DFT results

AM05 predicts that Ti [Im-3m, #229] (remark: doubtful: the cell is unstable against strain in DFT) has an elastic constant C11 of 103.0 GPa, an elastic constant C12 of 119.7 GPa and an elastic constant C44 of 43.37 GPa.